Relaxed structures from a DFT study of an O vacancy near the interface of Al2O3/SiO2 on Si(001)

They can include metastable forms and reference structures, such as a clean host or a free molecule. Learned potentials proposed many of the starting structures, and made any amorphous part.

A periodic cell (Al42H4O118Si118), relaxed in HSE06:
282
Lattice="10.8885 0 0 0 10.8885 0 -0.3053 0.1939 35.7492" pbc="T T T"
Si 1.019 6.522 0.266
Si 9.158 9.261 0.305
Si 6.577 1.118 0.388
Si 3.583 3.525 0.537
Si 9.828 4.218 0.521
Si 4.311 9.894 0.548
Si 1.992 1.761 0.635
Si 8.131 5.471 1.549
Si 5.462 8.072 1.468
Si 2.654 5.398 1.597
Si 10.822 8.154 1.597
Si 5.415 2.676 1.726
Si 8.121 10.829 1.699
Si 0.141 2.683 1.771
Si 2.857 0.089 2.007
Si 4.082 6.77 2.899
Si 9.556 1.31 2.999
Si 6.809 4.104 2.965
Si 9.487 6.799 3.009
Si 6.765 9.437 3.009
Si 1.331 9.5 3.011
Si 1.393 4.105 3.137
Si 4.209 1.413 3.304
Si 8.189 2.717 4.327
Si 5.439 5.448 4.338
Si 2.733 8.127 4.325
Si -0.038 5.444 4.408
Si 8.159 8.152 4.393
Si -0.003 10.862 4.398
Si 2.765 2.782 4.516
Si 5.512 10.806 4.486
Si 1.373 6.794 5.731
Si 6.794 6.793 5.739
Si 6.882 1.343 5.752
Si 1.363 1.355 5.762
Si 4.132 4.134 5.814
Si 9.515 4.057 5.759
Si 4.074 9.478 5.766
Si 9.528 9.514 5.762
Si 0.013 2.715 7.132
Si 5.499 2.709 7.096
Si 8.16 5.439 7.104
Si 2.731 5.469 7.139
Si 5.45 8.14 7.133
Si 0.024 8.158 7.095
Si 2.727 10.876 7.107
Si 8.209 10.889 7.142
Si 4.115 1.357 8.446
Si 9.564 1.346 8.505
Si 1.381 4.09 8.5
Si 6.812 4.086 8.473
Si 4.078 6.814 8.512
Si 9.55 6.799 8.462
Si 1.38 9.508 8.467
Si 6.828 9.519 8.486
Si 2.791 2.734 9.829
Si 8.198 2.75 9.805
Si 5.43 5.429 9.84
Si 8.213 8.162 9.848
Si 0.038 10.845 9.837
Si 5.432 10.866 9.827
Si 0.024 5.475 9.861
Si 2.725 8.178 9.868
Si 1.446 1.315 11.124
Si 6.803 1.391 11.1
Si 9.542 4.102 11.188
Si 6.804 6.795 11.163
Si 4.084 9.511 11.243
Si 9.613 9.481 11.248
Si 4.086 4.118 11.27
Si 1.379 6.842 11.272
Si 0.114 2.714 12.401
Si 8.196 10.945 12.397
Si 5.505 2.726 12.534
Si 8.136 5.455 12.541
Si 5.457 8.117 12.566
Si 2.722 10.882 12.599
Si 2.715 5.499 12.674
Si 0.07 8.154 12.751
Si 9.595 1.412 13.689
Si 6.854 9.599 13.731
Si 4.106 1.399 13.862
Si 1.281 4.058 13.92
Si 6.853 4.054 13.952
Si 9.48 6.707 14.003
Si 4.149 6.813 14.096
Si 1.451 9.602 14.162
Si 8.657 3.038 15.07
Si 8.374 8.491 15.087
Si 5.4 10.798 15.089
Si 2.914 2.939 15.171
Si 10.323 4.834 15.19
Si 10.556 10.809 15.213
Si 5.25 5.089 15.337
Si 3.19 8.535 15.437
O 9.608 9.5 15.359
O 4.021 4.056 15.587
O 4.38 9.625 15.591
H 6.056 0.521 16.272
O 8.295 2.217 16.464
O 2.334 2.37 16.589
H 10.712 5.144 16.594
O 7.716 8.351 16.585
O 10.428 0.642 16.684
O 5.807 5.343 16.844
O 2.926 8.18 17.034
Si 9.19 1.331 17.5
Si 8.085 7.838 18.047
O 7.881 6.257 18.054
Si 2.59 2.388 18.174
O 3.85 10.41 18.246
Si 6.51 5.423 18.285
O 8.322 0.281 18.351
Si 3.266 8.91 18.437
O 4.159 2.011 18.54
O 9.822 2.427 18.511
O 9.576 8.074 18.63
O 1.64 1.303 18.892
O 2.326 3.841 18.861
O 6.955 4.033 18.979
O 7.087 8.659 19.149
O 1.855 9.048 19.245
Si 4.338 0.61 19.319
O 5.682 6.161 19.411
O 4.214 8.267 19.524
Al 7.61 10.371 19.697
O 5.843 0.249 19.899
Si 9.957 2.72 20.066
Al 5.742 7.734 20.065
O 0.11 3.916 20.278
Si 9.682 8.036 20.258
Si 1.724 4.04 20.357
Al 1.55 1.034 20.587
Si 7.086 3.816 20.576
O 9.177 9.561 20.629
O 3.499 0.718 20.753
O 10.554 1.337 20.82
O 8.553 3.103 20.754
Si 1.57 8.789 20.784
O 8.932 6.813 20.904
O 0.266 7.905 20.867
O 5.919 2.832 21.046
O 2.158 5.424 20.97
O 7.805 0.477 21.299
O 2.152 2.678 21.256
Al 6.248 1.198 21.42
O 1.398 10.283 21.506
O 7.171 5.055 21.65
Al 9.493 10.992 21.656
O 6.05 7.994 21.753
O 2.532 8.158 21.941
Al 3.556 1.939 22.247
Al 8.814 5.645 22.174
Al 2.859 6.393 22.19
O 4.482 5.838 22.526
O 5.156 1.17 22.795
O 9.872 4.548 22.918
Al 6.269 5.971 23.062
Al 2.359 9.94 23.074
Al 5.581 8.645 23.256
O 10.006 10.908 23.262
O 2.608 0.839 23.395
O 4.056 9.554 23.529
O 3.367 3.178 23.562
O 8.077 6.464 23.567
O 2.34 5.849 23.803
Al 4.022 4.782 23.952
O 5.888 4.564 24.088
O 6.405 10.011 24.108
Al 4.931 11.012 24.172
O 0.519 2.491 24.268
O 5.81 7.293 24.307
Al 10.135 3.769 24.401
Al 10.2 1.183 24.498
Al 2.22 2.208 24.54
O -0.133 7.555 24.498
O 1.684 9.443 24.637
Al 9.021 7.232 24.813
O 8.981 2.389 24.924
Al 1.055 6.308 24.871
O 8.854 8.973 25.049
Al -0.121 9.291 25.259
O -0.041 4.997 25.448
Al 7.344 9.656 25.564
O -0.091 0.186 25.747
O 4.112 4.739 25.732
Al 3.153 9.416 25.706
Al 5.949 4.282 25.823
O 4.173 10.973 25.759
O 5.799 2.352 26.013
Al 5.425 7.229 26.035
O 3.783 7.8 25.956
O 2.686 2.211 26.244
Al 7.656 2.164 26.239
O 7.718 0.269 26.337
O 7.629 3.963 26.395
O 8.865 6.781 26.541
O 1.516 6.582 26.558
O 6.304 5.879 26.745
O 6.268 8.694 26.651
Al 4.342 1.749 26.851
O -0.133 9.104 27.066
Al 0.294 5.382 27.232
Al 3.341 4.725 27.279
Al 8.001 5.414 27.344
O 2.511 9.239 27.361
Al 0.199 0.148 27.489
O 1.662 4.257 27.598
Al 2.655 7.473 27.58
O -0.028 2.106 27.725
Al 9.62 7.964 27.748
O 9.665 4.551 27.847
Al 1.693 2.455 27.92
O 8.139 1.941 27.979
O 4.179 3.343 28.033
O 3.922 6.226 28.001
O 1.795 0.617 28.098
Al 8.15 10.996 28.085
O 8.211 8.946 28.262
O 4.391 0.734 28.425
Al 9.497 2.895 28.456
O 10.586 6.651 28.505
Al 6.433 8.786 28.458
Al 3.059 10.391 28.521
O 9.808 10.897 28.74
O 4.673 9.062 28.909
O 6.7 10.754 29.027
O 8.103 5.78 29.391
O 2.348 7.269 29.45
O 6.064 7.159 29.457
Si 5.495 0.734 29.728
O 2.285 2.776 29.741
Al 9.928 5.339 29.694
Al 4.164 6.753 29.724
Al 4.063 3.308 29.813
O 9.416 3.583 30.076
O 5.385 2.239 30.24
O 2.861 9.906 30.223
O 0.845 4.891 30.292
Si 9.997 10.809 30.385
O 4.172 5.053 30.495
Si 7.138 6.519 30.513
Si 4.348 9.273 30.535
O 0.61 0.233 30.716
O 9.75 9.265 30.725
Al 1.27 6.731 30.779
O 8.984 0.969 30.981
Si 1.424 3.501 31.003
O 10.287 6.678 31.011
O 5.169 10.595 30.963
O 4.375 7.857 31.204
O 7.89 7.734 31.261
Al 9.468 2.559 31.52
Al 1.723 10.142 31.527
Si 9.44 7.957 31.577
O 0.296 2.755 31.814
O 6.637 5.71 31.834
O 2.758 3.672 31.986
O 1.205 8.46 31.963
Si 3.454 5.144 32.057
O 2.301 6.202 32.067
O 8.279 2.945 32.662
O 2.619 10.939 32.742
O 9.829 8.078 33.141
O 4.524 5.417 33.214
Si 6.117 5.705 33.437
Si 0.513 8.379 33.472
O 0.633 9.894 34.007
Si 7.721 3.137 34.114
O 6.694 4.389 34.15
Si 2.01 10.768 34.2
O 1.116 7.343 34.542
O 6.924 1.879 34.756
O 1.575 1.268 34.886
H 3.616 3.928 34.861
H 9.387 10.197 34.9
O 8.968 3.483 35.075
O 2.987 9.797 35.058
O 7.792 8.345 35.43
O 10.528 5.541 35.637
O 5.14 0.217 35.692
Si 6.708 7.133 35.683

A periodic cell (Al42H4O118Si118, charge -1, net moment 1 μB), relaxed in HSE06:
282
Lattice="10.8885 0 0 0 10.8885 0 -0.3053 0.1939 35.7492" pbc="T T T"
Si 6.95 6.941 0.022
Si 1.012 6.546 0.31
Si 6.565 1.148 0.431
Si 9.126 9.258 0.368
Si 3.584 3.559 0.563
Si 9.782 4.278 0.6
Si 4.31 9.91 0.612
Si 1.983 1.785 0.657
Si 2.663 5.434 1.637
Si 5.496 8.13 1.584
Si 8.121 5.548 1.658
Si 10.818 8.178 1.651
Si 8.105 10.856 1.75
Si 0.131 2.722 1.801
Si 5.415 2.719 1.768
Si 2.852 0.129 2.05
Si 9.551 1.343 3.034
Si 6.814 4.14 3.024
Si 4.082 6.82 2.953
Si 9.506 6.826 3.091
Si 1.329 9.534 3.054
Si 6.745 9.504 3.1
Si 1.393 4.141 3.172
Si 4.208 1.454 3.346
Si 8.187 2.745 4.373
Si 5.433 5.483 4.383
Si 2.728 8.16 4.373
Si 8.162 8.198 4.443
Si -0.008 10.896 4.435
Si -0.016 5.482 4.471
Si 2.763 2.821 4.554
Si 5.514 10.874 4.561
Si 1.363 1.388 5.795
Si 6.886 1.395 5.82
Si 9.52 4.089 5.797
Si 1.384 6.829 5.792
Si 6.796 6.828 5.776
Si 4.073 9.516 5.806
Si 9.528 9.552 5.809
Si 4.131 4.17 5.857
Si 5.499 2.756 7.146
Si 8.161 5.472 7.138
Si 0.023 8.192 7.138
Si 2.724 10.909 7.142
Si 0.014 2.745 7.167
Si 2.74 5.503 7.188
Si 5.451 8.174 7.167
Si 8.21 10.923 7.189
Si 4.116 1.389 8.477
Si 9.569 1.377 8.543
Si 1.382 4.12 8.533
Si 6.814 4.128 8.515
Si 9.55 6.83 8.495
Si 1.381 9.542 8.503
Si 6.83 9.547 8.521
Si 4.088 6.846 8.552
Si 8.2 2.781 9.834
Si 2.792 2.762 9.858
Si 0.023 5.503 9.889
Si 5.436 5.465 9.882
Si 2.727 8.207 9.897
Si 8.214 8.189 9.881
Si 0.04 10.875 9.873
Si 5.431 10.894 9.854
Si 6.806 1.417 11.121
Si 1.451 1.343 11.154
Si 9.544 4.128 11.216
Si 6.811 6.825 11.2
Si 4.088 4.144 11.296
Si 1.38 6.867 11.293
Si 4.086 9.538 11.268
Si 9.614 9.506 11.277
Si 8.195 0.083 12.419
Si 0.116 2.74 12.426
Si 5.508 2.747 12.552
Si 8.14 5.478 12.569
Si 5.459 8.145 12.59
Si 2.725 10.905 12.622
Si 2.712 5.521 12.693
Si 0.072 8.174 12.772
Si 9.599 1.432 13.708
Si 6.855 9.626 13.753
Si 4.114 1.418 13.88
Si 1.28 4.082 13.944
Si 6.855 4.071 13.969
Si 9.487 6.724 14.026
Si 4.151 6.83 14.104
Si 1.453 9.618 14.177
Si 8.657 3.055 15.089
Si 8.376 8.508 15.094
Si 5.4 10.817 15.114
Si 2.917 2.955 15.178
Si 10.324 4.851 15.219
Si 10.56 10.821 15.223
Si 5.244 5.104 15.34
Si 3.193 8.547 15.439
O 9.605 9.519 15.387
O 4.017 4.072 15.614
O 4.377 9.641 15.607
H 6.045 0.532 16.306
O 8.292 2.222 16.479
O 2.335 2.361 16.586
H 10.71 5.158 16.625
O 7.707 8.354 16.588
O 10.437 0.654 16.696
O 5.809 5.366 16.844
O 2.931 8.175 17.034
Si 9.193 1.335 17.506
Si 8.089 7.838 18.042
O 7.892 6.256 18.056
Si 2.59 2.378 18.168
O 3.854 10.406 18.247
Si 6.517 5.425 18.279
O 8.329 0.285 18.359
Si 3.271 8.906 18.433
O 4.16 2.007 18.538
O 9.832 2.43 18.512
O 9.582 8.079 18.619
O 2.32 3.833 18.848
O 1.644 1.291 18.889
O 6.957 4.027 18.96
O 7.092 8.656 19.147
O 1.856 9.039 19.235
Si 4.343 0.607 19.317
O 5.689 6.156 19.41
O 4.219 8.262 19.52
Al 7.614 10.365 19.698
O 5.849 0.243 19.898
Si 9.96 2.715 20.068
Al 5.748 7.729 20.058
Si 9.686 8.03 20.247
O 0.11 3.913 20.279
Si 1.724 4.036 20.345
Al 1.554 1.029 20.585
Si 7.084 3.806 20.557
O 9.179 9.553 20.627
O 3.505 0.713 20.75
O 8.547 3.089 20.742
O 10.556 1.332 20.821
Si 1.573 8.781 20.774
O 2.161 5.423 20.944
O 8.939 6.799 20.879
O 0.268 7.899 20.858
O 5.916 2.822 21.024
O 2.156 2.675 21.242
O 7.809 0.469 21.301
Al 6.254 1.194 21.419
O 1.401 10.275 21.493
O 7.17 5.047 21.623
O 6.066 7.985 21.74
Al 9.498 10.982 21.654
O 2.539 8.147 21.922
Al 8.813 5.63 22.147
Al 3.562 1.933 22.238
Al 2.868 6.386 22.165
O 4.488 5.824 22.494
O 5.164 1.174 22.792
O 9.861 4.52 22.885
Al 6.272 5.963 23.041
Al 2.372 9.94 23.058
Al 5.587 8.638 23.24
O 10.022 10.888 23.255
O 2.603 0.837 23.372
O 3.366 3.171 23.543
O 8.079 6.454 23.533
O 4.073 9.563 23.476
O 2.347 5.837 23.771
Al 4.027 4.773 23.926
O 5.893 4.547 24.055
O 6.417 9.999 24.09
O 0.521 2.477 24.249
Al 4.948 11.002 24.162
O 5.805 7.278 24.282
Al 10.132 3.752 24.373
O -0.126 7.547 24.445
Al 10.207 1.169 24.492
Al 2.223 2.199 24.525
O 1.693 9.438 24.613
Al 1.059 6.301 24.834
Al 9.03 7.221 24.774
O 8.983 2.371 24.9
O 8.857 8.959 25.014
Al -0.118 9.28 25.224
O -0.036 4.986 25.399
Al 7.35 9.634 25.55
O -0.082 0.172 25.737
O 4.116 4.719 25.7
Al 3.146 9.41 25.703
O 4.174 10.953 25.737
Al 5.954 4.262 25.793
O 3.773 7.795 25.909
O 5.804 2.322 25.98
Al 5.41 7.21 26.013
Al 7.662 2.141 26.226
O 2.691 2.184 26.223
O 7.73 0.249 26.315
O 7.629 3.937 26.375
O 1.518 6.564 26.515
O 8.872 6.755 26.486
O 6.253 8.681 26.618
O 6.308 5.86 26.693
Al 4.349 1.736 26.839
O -0.127 9.068 27.02
Al 0.305 5.352 27.187
Al 3.352 4.706 27.252
Al 8.01 5.398 27.31
O 2.508 9.22 27.35
O 1.672 4.229 27.544
Al 0.208 11 27.481
Al 2.632 7.454 27.558
O -0.03 2.067 27.742
Al 9.616 7.934 27.7
O 9.697 4.506 27.796
Al 1.691 2.425 27.894
O 3.918 6.226 27.945
O 8.152 1.912 27.962
O 4.206 3.329 27.998
O 1.805 0.586 28.076
Al 8.164 10.966 28.067
O 8.208 8.922 28.206
O 4.393 0.716 28.405
O 10.601 6.63 28.44
Al 6.425 8.772 28.424
Al 9.497 2.876 28.463
Al 3.067 10.362 28.522
O 9.821 10.818 28.718
O 4.659 9.064 28.886
O 6.702 10.726 28.994
O 8.125 5.794 29.22
O 6.061 7.152 29.364
O 2.343 7.257 29.419
Al 9.944 5.337 29.635
Si 5.503 0.711 29.705
O 2.291 2.749 29.675
Al 4.165 6.736 29.678
Al 4.069 3.29 29.785
O 9.382 3.617 30.066
O 5.39 2.216 30.209
O 0.849 4.875 30.233
O 2.865 9.898 30.237
O 4.119 5.041 30.405
Si 7.129 6.431 30.383
Si 9.974 10.78 30.374
Si 4.354 9.253 30.522
O 0.591 11.047 30.723
Al 1.274 6.722 30.765
O 9.625 9.276 30.784
O 8.979 1.01 30.86
Si 1.435 3.483 30.935
O 10.293 6.681 30.945
O 5.186 10.57 30.942
O 7.872 7.593 31.226
O 4.384 7.823 31.158
Al 9.476 2.561 31.495
O 6.6 5.464 31.538
Si 9.399 7.907 31.57
Al 1.725 10.113 31.556
O 0.313 2.72 31.73
O 2.778 3.629 31.902
Si 3.461 5.113 32
O 2.285 6.151 32.044
O 1.198 8.428 31.964
O 8.397 2.825 32.754
O 2.612 10.91 32.779
O 4.564 5.36 33.099
O 9.82 8.014 33.126
Si 6.185 5.723 33.235
Si 0.494 8.346 33.475
O 6.703 4.376 33.984
O 0.623 9.866 34.004
Si 7.722 3.151 34.135
Si 1.997 10.744 34.241
O 1.099 7.334 34.565
O 6.909 1.911 34.803
O 1.551 1.246 34.924
H 3.636 3.992 34.895
H 9.375 10.19 34.967
O 2.974 9.798 35.123
O 8.901 3.555 35.157
O 7.773 8.343 35.51
O 5.116 0.255 35.742
O 10.512 5.571 35.704

A periodic cell (Al42H4O118Si118, charge -2), relaxed in HSE06:
282
Lattice="10.8885 0 0 0 10.8885 0 -0.3053 0.1939 35.7492" pbc="T T T"
Si 6.996 6.954 0.073
Si 1.02 6.547 0.327
Si 6.577 1.139 0.45
Si 9.152 9.261 0.396
Si 3.593 3.55 0.579
Si 9.799 4.268 0.597
Si 4.32 9.904 0.613
Si 1.996 1.776 0.665
Si 2.671 5.427 1.647
Si 5.496 8.117 1.596
Si 8.136 5.524 1.678
Si 10.831 8.172 1.677
Si 0.139 2.711 1.805
Si 5.424 2.709 1.782
Si 8.114 10.848 1.77
Si 2.863 0.117 2.057
Si 6.817 4.127 3.044
Si 4.088 6.806 2.97
Si 9.561 1.337 3.051
Si 9.511 6.816 3.106
Si 1.342 9.53 3.076
Si 6.752 9.488 3.111
Si 1.401 4.132 3.181
Si 4.213 1.449 3.36
Si 8.198 2.737 4.387
Si 5.439 5.474 4.402
Si 2.739 8.154 4.388
Si -0.001 5.469 4.48
Si 8.166 8.186 4.456
Si 0.002 10.892 4.455
Si 2.766 2.814 4.564
Si 5.519 10.874 4.568
Si 1.373 1.385 5.815
Si 6.9 1.389 5.837
Si 9.529 4.08 5.812
Si 1.396 6.823 5.808
Si 6.803 6.821 5.793
Si 4.085 9.508 5.819
Si 9.533 9.542 5.825
Si 4.131 4.158 5.875
Si 8.167 5.462 7.146
Si 0.03 8.181 7.149
Si 2.734 10.902 7.149
Si 0.021 2.737 7.181
Si 5.509 2.741 7.156
Si 2.738 5.497 7.204
Si 5.459 8.164 7.178
Si 8.216 10.915 7.204
Si 4.12 1.382 8.488
Si 6.82 4.116 8.523
Si 9.551 6.823 8.505
Si 1.39 9.533 8.508
Si 6.838 9.536 8.535
Si 9.575 1.371 8.557
Si 1.387 4.109 8.55
Si 4.09 6.84 8.563
Si 8.205 2.776 9.832
Si 2.798 2.752 9.858
Si 0.021 5.493 9.896
Si 5.442 5.461 9.88
Si 2.73 8.202 9.896
Si 8.223 8.183 9.882
Si 0.05 10.864 9.871
Si 5.435 10.886 9.857
Si 6.813 1.413 11.117
Si 1.461 1.332 11.153
Si 9.54 4.118 11.227
Si 6.816 6.827 11.198
Si 4.09 4.138 11.293
Si 1.384 6.865 11.291
Si 4.084 9.531 11.271
Si 9.624 9.494 11.277
Si 8.203 0.074 12.4
Si 0.121 2.728 12.41
Si 5.511 2.74 12.536
Si 8.137 5.474 12.555
Si 5.462 8.14 12.573
Si 2.724 10.898 12.614
Si 2.717 5.515 12.675
Si 0.074 8.167 12.762
Si 9.602 1.423 13.694
Si 6.86 9.619 13.735
Si 4.115 1.414 13.865
Si 1.288 4.072 13.923
Si 6.861 4.06 13.952
Si 9.482 6.722 14.009
Si 4.155 6.826 14.088
Si 1.457 9.607 14.171
Si 8.663 3.05 15.063
Si 8.378 8.505 15.073
Si 5.403 10.811 15.089
Si 2.925 2.955 15.155
Si 10.323 4.839 15.182
Si 10.559 10.81 15.209
Si 5.247 5.096 15.314
Si 3.206 8.541 15.423
O 9.597 9.515 15.416
O 4.024 4.066 15.624
O 4.383 9.64 15.615
H 6.049 0.527 16.284
O 8.29 2.219 16.466
O 2.34 2.366 16.576
H 10.708 5.147 16.591
O 7.7 8.336 16.577
O 10.445 0.652 16.689
O 5.817 5.374 16.826
O 2.956 8.165 17.035
Si 9.197 1.336 17.48
Si 8.086 7.835 18.028
O 7.886 6.255 18.085
Si 2.589 2.387 18.15
O 3.851 10.414 18.246
Si 6.504 5.425 18.262
O 8.336 0.293 18.359
Si 3.283 8.906 18.424
O 4.158 2.02 18.543
O 9.83 2.431 18.501
O 9.577 8.081 18.616
O 2.317 3.838 18.849
O 1.645 1.302 18.883
O 6.939 4.027 18.956
O 7.092 8.657 19.151
O 1.864 9.037 19.228
Si 4.34 0.615 19.309
O 5.666 6.153 19.396
O 4.226 8.29 19.542
Al 7.612 10.371 19.68
O 5.845 0.251 19.893
Si 9.951 2.716 20.052
Al 5.751 7.721 20.051
Si 9.682 8.034 20.239
O 0.101 3.913 20.28
Si 1.715 4.036 20.339
Si 7.077 3.812 20.548
Al 1.549 1.035 20.573
O 9.177 9.555 20.626
O 3.503 0.719 20.748
O 8.542 3.095 20.736
O 10.551 1.336 20.816
O 0.266 7.904 20.85
Si 1.571 8.785 20.762
O 2.144 5.423 20.95
O 8.941 6.807 20.888
O 5.913 2.831 21.033
O 2.148 2.678 21.245
O 7.804 0.469 21.3
Al 6.252 1.199 21.408
O 1.399 10.28 21.486
O 7.165 5.053 21.618
Al 9.495 10.986 21.643
O 6.065 7.928 21.756
O 2.525 8.153 21.927
Al 8.805 5.634 22.146
Al 3.559 1.935 22.226
Al 2.85 6.389 22.165
O 4.47 5.826 22.493
O 5.162 1.175 22.787
O 9.854 4.531 22.894
Al 6.258 5.987 23.015
Al 2.365 9.936 23.047
Al 5.583 8.635 23.236
O 10.016 10.893 23.249
O 2.607 0.835 23.373
O 3.367 3.173 23.541
O 8.071 6.463 23.533
O 4.067 9.559 23.469
O 2.336 5.842 23.776
Al 4.024 4.777 23.922
O 5.89 4.568 24.049
O 6.408 9.999 24.087
Al 4.934 11.002 24.15
O 0.518 2.484 24.249
O 5.795 7.283 24.288
Al 10.127 3.759 24.377
Al 10.203 1.175 24.482
Al 2.222 2.202 24.517
O -0.136 7.554 24.451
O 1.687 9.443 24.61
Al 1.049 6.307 24.837
Al 9.018 7.227 24.774
O 8.98 2.376 24.901
O 8.847 8.967 25.017
Al -0.126 9.287 25.22
O -0.044 4.993 25.406
Al 7.339 9.642 25.549
O -0.089 0.178 25.729
O 4.114 4.724 25.7
Al 3.139 9.417 25.7
O 4.171 10.958 25.732
Al 5.955 4.276 25.784
O 3.766 7.802 25.915
O 5.801 2.338 25.985
Al 5.403 7.216 26.016
O 2.687 2.19 26.218
Al 7.657 2.151 26.225
O 7.719 0.257 26.316
O 7.63 3.949 26.37
O 1.507 6.578 26.518
O 8.862 6.766 26.491
O 6.248 8.688 26.622
O 6.302 5.867 26.7
Al 4.344 1.745 26.838
O -0.137 9.081 27.02
Al 0.298 5.364 27.192
Al 3.352 4.711 27.253
Al 8.004 5.407 27.316
O 2.499 9.228 27.349
O 1.668 4.24 27.538
Al 0.199 11.011 27.472
Al 2.629 7.462 27.558
O -0.037 2.08 27.725
Al 9.609 7.946 27.702
O 9.689 4.518 27.803
Al 1.685 2.435 27.883
O 3.914 6.232 27.945
O 8.146 1.922 27.961
O 4.191 3.332 28.006
O 1.794 0.594 28.069
Al 8.158 10.975 28.068
O 8.202 8.938 28.208
O 4.384 0.72 28.401
O 10.589 6.641 28.445
Al 6.418 8.781 28.429
Al 9.494 2.883 28.461
Al 3.054 10.371 28.521
O 9.818 10.84 28.717
O 4.651 9.069 28.886
O 6.694 10.738 28.995
O 8.116 5.798 29.238
O 6.058 7.163 29.374
O 2.338 7.26 29.42
Al 9.937 5.342 29.642
Si 5.491 0.718 29.704
O 2.269 2.751 29.664
Al 4.162 6.744 29.679
Al 4.047 3.295 29.799
O 9.382 3.613 30.066
O 5.374 2.222 30.211
O 0.843 4.881 30.227
O 2.852 9.902 30.233
O 4.128 5.052 30.405
Si 7.126 6.45 30.402
Si 9.981 10.787 30.373
Si 4.34 9.26 30.522
O 0.595 0.172 30.73
Al 1.27 6.735 30.775
O 9.654 9.27 30.753
O 8.981 1.006 30.874
Si 1.426 3.489 30.929
O 5.175 10.576 30.939
O 10.286 6.679 30.954
O 7.873 7.628 31.219
O 4.37 7.831 31.16
Al 9.469 2.564 31.504
O 6.606 5.509 31.583
Si 9.403 7.92 31.566
Al 1.721 10.116 31.568
O 0.308 2.736 31.739
O 2.795 3.622 31.868
Si 3.465 5.114 32.001
O 2.275 6.135 32.045
O 1.201 8.419 31.956
O 8.367 2.834 32.74
O 2.64 10.915 32.766
O 4.556 5.365 33.107
O 9.822 8.04 33.119
Si 6.175 5.728 33.288
Si 0.499 8.353 33.479
O 6.679 4.359 34.002
O 0.647 9.885 33.964
Si 7.721 3.148 34.142
Si 2.026 10.754 34.233
O 1.093 7.346 34.571
O 6.934 1.901 34.82
O 1.578 1.252 34.915
H 3.638 3.974 34.906
H 9.405 10.187 34.991
O 8.922 3.578 35.123
O 2.993 9.796 35.109
O 7.802 8.346 35.512
O 5.132 0.245 35.741
O 10.52 5.575 35.706
